Computed values

crystal & symmetry & case & functional & remark & result \\
\hline
Rh & Fm-3m & free-standing 0.8 nm diameter [111] nanowire, 24 atoms per repeat & r2SCAN meta-GGA & this method missed its lab check on elements' work functions; magnetic here, unlike the bulk, perhaps spuriously & WF 4.32 eV \\
(111)-oriented aluminum with 4.8 × 10¹⁴ chlorine atoms/cm² added to its bare surface & - & recoil ejection of Cl from the surface, chlorine at the very top of the slab, attached through 1 Cl–Al bond, recoiling perpendicularly outward, 0 K, 0.83 nm² cell & r2SCAN molecular dynamics & not checked against measurements & estimated outward kinetic energy of the ejected Cl atom after a recoil of 6.594 eV 0.47 eV; estimated outward kinetic energy of the ejected Cl atom after a recoil of 7.39 eV 1.59 eV \\
Mg/Si co-substituted wurtzite Al$_{0.75}$Sc$_{0.25}$N with cation-site fractions of 4.17% Mg and 4.17% Si & - & fully relaxed Al$_{32}$Sc$_{12}$Si$_2$Mg$_2$N$_{48}$ supercell, one special quasi-random structure & r2SCAN+rVV10 & - & cell volume normalised by the number of cation sites 22.48 Å³; lattice parameter ratio c/a 1.550; mean internal coordinate u 0.3915 \\
excess Cu atom in non-crystalline Y$_2$Si$_2$O$_7$ & - & lowest-energy site per supercell, averaged over supercells & r2SCAN meta-GGA & not checked against measurements; a learned potential made the glass & ε(2+/1+) − E$_v$ 1.56 eV; ε(1+/1-) − E$_v$ 3.44 eV \\
substitutional nitrogen impurity (N_O) in an amorphous oxide of In and Ga in the atomic ratio 1:5 & - & Ga–O bond distances of 1.83, 1.95 and 1.95 Å at this oxygen site before the defect is introduced & HSE06 hybrid DFT & a learned potential made the glass; not checked against measurements, and a related check on crystals missed; the RPA puts such levels lower in energy; one site in one model & E$_c$ − ε(1+/1-) 0.77 eV \\
clean platinum (111) surface & - & reaction Ru(tmm)(CO)3 → Ru(tmm)(CO)2* + CO* (Ru(tmm)(CO)3 = tricarbonyl(trimethylenemethane)ruthenium) at a full inhibitor layer of trimethoxy(propyl)silane (bound by Si(nPr)(OMe)3 → SiC6H15O3* + ½ H2; 1.8 per nm²), less one molecule per cell,, surface cell area 1.67 nm², p = 10 Pa & transition-state theory on r2SCAN+rVV10 & not checked against measurements; the product can fall back, so it assumes a further step that takes 1 s; with estimated vibrations & log₁₀ of the net reaction rate per surface site (s⁻¹) at 150 °C, side reactions ignored 0.2; log₁₀ of the net reaction rate per surface site (s⁻¹) at 250 °C, side reactions ignored 0.4; log₁₀ of the net reaction rate per surface site (s⁻¹) at 350 °C, side reactions ignored 0.6 \\
HfO$_2$:(Ca,Mo) in the polar Pca2₁ phase, on 6.25% and 6.25% of cation sites respectively & - & stress-free cell, one SQS of composition Hf$_{28}$Ca$_2$Mo$_2$O$_{64}$, uniform +P to -P reversal, polar ↔ spacer layers & DFT (PBEsol) & not checked against measurements; another path to the same state is lower & switching barrier E$_b$ 61.4 meV per formula unit \\
amorphous GaZnO_x (Ga/Zn = 1/1) & - & O atom (bonded to 1 Ga and 3 Zn at 1.92 to 2.05 Å), pristine, quenched model 1 & r2SCAN meta-GGA & such values missed their lab check; a learned potential made the glass & C_Q (e²qQ/h) of ¹⁷O 1.94 MHz; electric field gradient asymmetry parameter 0.35 \\
hydrogenation of hfac* by N$_2$H$_4$* to hfacH* and NH$_2$NH* on Ir(111) & - & Hhfac: hexafluoroacetylacetone (enol), hfac: hexafluoroacetylacetonate & RPBE//rev-vdW-DF2 & not checked against measurements & ΔE$_{rxn}$ (species adsorbed separately) -0.32 eV \\
the (30-31)[1-210] symmetric tilt grain boundary in AlB2-type TiB2 & - & - & RPBE & not checked against measurements & interfacial work of separation 5.12 J/m² \\
(0001) facet of LaF$_3$ & - & reaction La* + 3 F* + 2 N2H4(g) → La vacancy + LaF3(N2H4)2(g) at a top La atom (originally bonded to 9 F), surface area of 1.33 nm² per cell & ωB97M-V//r2SCAN+rVV10 & not checked against measurements & overall reaction energy, normalised to the number of atoms removed 4.39 eV \\
CH$_3$NCH$_2$ on Si-terminated C54-TiSi$_2$(111) & - & - & optB88-vdW//rev-vdW-DF2 & the same calculation in rev-vdW-DF2 missed its lab check on binding energies & Gibbs adsorption energy within the harmonic approximation at 200 °C and 10 Pa -0.33 eV; Gibbs adsorption energy within the harmonic approximation at 300 °C and 10 Pa -0.05 eV; Gibbs adsorption energy within the harmonic approximation at 400 °C and 10 Pa 0.22 eV \\
amorphous SiO$_2$ with 4.1 OH/nm² & - & reaction O-H* + SiH3(NiPr2) → O-SiH3* + HNiPr2 (first ligand exchange), A = 1.45 nm² per surface cell & ωB97M-V//r2SCAN+rVV10 & r2SCAN+rVV10 missed its lab check on barriers; one patch of a glass that a learned potential made; the reference surface relaxed to a lower form & activation barrier relative to the adsorbed state 0.16 eV; apparent barrier referenced to separated reactants -0.93 eV; reverse barrier height with respect to the products in their adsorbed state 0.35 eV; overall kinetic barrier for reaction and desorption (largest cumulative climb between any state and a later one) 0.59 eV \\
[In(C$_4$H$_5$NO$_4$)(H$_2$O)$_3$]⁺ dissolved in water & - & octahedral, singlet, ligand bound by 1 amine N and 2 carboxyl O; ligand, in any protonation state: L-aspartate & ωB97M-V/SMD//B3LYP-D4 with no outer waters & - & HOMO energy -10.265 eV; lowest unoccupied MO energy (orbital may be spatially diffuse) 0.120 eV; continuum solvation energy -539.3 kJ mol⁻¹; dipole moment relative to the centre of mass 24.70 D \\
electron-attachment-induced cleavage of vapor-phase GaH(NH$_2$)$_2$ into neutral Ga(NH$_2$)$_2$ and the atomic hydrogen anion & - & - & B2GP-PLYP-D3(BJ)//ωB97X-D3(BJ) & not checked against measurements & thermochemical threshold E$_{th}$(0 K) 2.98 eV \\
amorphous In-Ga-Zn oxide (In:Ga:Zn = 2:1:3) & - & Zn atom (neighbours O at 1.89, 1.96 and 2.16 Å; H at 1.69 Å; nearest metal Ga at 2.64 Å; 1.69 Å from the defect) at an O vacancy holding one H (charge 0; as H on metal; the missing O was bonded to 2 In, 1 Ga and 1 Zn; nearest metals Zn at 2.1 Å, In at 2.2 Å, In at 2.2 Å, Ga at 2.2 Å and Zn at 3.4 Å) & HSE06 on r2SCAN geometries & not checked against measurements; a learned potential made the glass; the isotropic part lacks core polarization; this form is never the stable one in HSE06 & ⁶⁷Zn Fermi contact coupling constant 41.0 MHz; principal ⁶⁷Zn hyperfine coupling constant of smallest magnitude 37.4 MHz; ⁶⁷Zn hyperfine principal value (intermediate in magnitude) 38.4 MHz; ⁶⁷Zn hyperfine principal value (largest in magnitude) 47.3 MHz \\
diamond cubic silicon & - & gold–carbon defect pair (Au$_{Si}$–C$_{Si}$), charge -1, spin 1, about C3v symmetry, nucleus: Si with 4 Si at 2.36 Å, 7.69 Å from the atom with the most spin, mean of 6 alike & PBEsol on HSE06 geometries & - & net unpaired spin inside the atomic Voronoi polyhedron 0.016 electrons \\
Cp adsorbed on Al/Ni-terminated NiAl(110) precovered with 2.1 I per nm² & - & in-plane cell area 0.94 nm² & RPBE//rev-vdW-DF2 & the same calculation in rev-vdW-DF2 missed its lab check on clean surfaces & formation energy relative to CH$_4$(g) and H$_2$(g) 7.11 eV; adsorption energy difference from the bare surface (positive if weaker) 0.02 eV \\
S substituting for Al at the coincidence interface of Al-terminated θ-CuAl2(001) with Ti(0001) & - & one solute atom per 1.08 nm², with Ti strained 0.1% and -3.6% to fit a 3:15 surface-cell match at 15° rotation & DFT (PBEsol) & the same calculation in r2SCAN missed its lab check; an idealized interface, with no sites tried inside the Ti; the partner has distorted; a lower, rearranged form isn't counted; the interface was relaxed in a higher electronic state; the conductor would break within itself first & Rice-Wang embrittlement energy per solute atom, signed negative for embrittlers and positive for cohesion enhancers, solute ending up on the Ti fracture surface -1.52 eV \\
clean (0001) surface of the α polymorph of Al$_2$O$_3$ & - & reaction H2 → H* + H* (dissociative adsorption), A = 1.37 nm² per surface cell & transition-state theory on rev-vdW-DF2//r2SCAN+rVV10 & r2SCAN+rVV10 missed its lab check on barriers & log10 of the number of barrier crossings per second per free site from the gas at 1 Torr, 100 °C -4.3; log10 of the number of barrier crossings per second per free site from the gas at 1 Torr, 200 °C -2.6; log10 of the number of barrier crossings per second per free site from the gas at 1 Torr, 300 °C -1.6; log10 of the number of barrier crossings per second per free site from the gas at 1 Torr, 400 °C -0.8 \\
aqueous cleavage of the Si-O bond of Si(CH(CH3)2)(OH)2-OSiH3 (a cluster model of a low-k film or a silane's monolayer) by acid hydrolysis with H3O⁺ & - & extra explicit waters: 3, etchant: 1 M, mechanism: associative & LC-ωPBE-D3(BJ)/SMD//B3LYP-D4 & this method missed its lab check; the change with temperature is unreliable; probably too high, as the hydronium must stay beside the bond & log10 of the pseudo-first-order Eyring rate constant per bond in s⁻¹ at 80 °C and 1 mol/L etchant -3.2; log10 of the pseudo-first-order Eyring rate constant per bond in s⁻¹ at 160 °C and 1 mol/L etchant -2.1 \\
gas-phase reaction SiMe2(OMe)2 + H2O → SiMe2(OH)(OMe) + MeOH & - & - & r2SCAN-D4//PBE0-D3(BJ) & not checked against measurements; the barrier from the reactants' complex may be much higher & H$_{TS}$ − ΣH(separated reactants) at 298 K, one step 95.3 kJ mol⁻¹ \\
hydroxylated wurtzite ZnO(0001) (5.6 bridging OH/nm²) with 5.5 OH/nm² exchanged for Cl & - & removal of one surface atom as ZnCl2(g), surface area of 1.08 nm² per cell & r2SCAN+rVV10 & not checked against measurements; an upper bound; the polar slab has an unscreened field & E$_{rem}$, lowest value among the sites found, any ligands sourced from the surface 3.86 eV \\
[PtCl3(H2O)]⁻ + Cl⁻ = [PtCl4]²⁻ + H2O (aqueous) & - & - & ωB97M-V/C-PCM//B3LYP-D4 with no outer waters & the same calculation in ωB97M-V/SMD missed its lab check & decadic logarithm of the complexation constant at 25 °C 5.4 \\